r2SCAN+rVV10 run on polar orthorhombic (Pca21) Hf0.5Zr0.5O2 with La on 6.25% of the cation sites and compensating vacancies on 1.56% of the O sites, (111) film at +2% biaxial strain, one quasi-random Hf15Zr15La2O63 cell (remark: not checked against measurements) finished: mean static relative permittivity at constant strain = 27.9, out-of-plane static dielectric constant at fixed strain = 26.2, direction-averaged optical permittivity = 4.85, long-axis (a) static dielectric constant, strain-clamped = 22.5, κ along b (static, fixed strain) = 28.0, static dielectric tensor component ε33 at fixed strain, with 3 along the polar axis c = 33.3
HSE06 on r2SCAN geometries run on non-crystalline In2O3, In atom (neighbours O at 2.03, 2.05, 2.06 and 2.12 Å; nearest metal In at 3.33 Å; 2.32 Å from the defect) at an O vacancy (charge +2; the missing O was bonded to 4 In; nearest metals In at 2.2 Å, In at 2.3 Å, In at 2.3 Å, In at 2.7 Å and In at 3.6 Å) (remark: such values missed their lab check, which had only other elements; a learned potential made the glass; includes a lasting rearrangement of the glass) finished: C_Q (e²qQ/h) of ¹¹⁵In = 175 MHz, asymmetry parameter of the nuclear quadrupole interaction = 0.24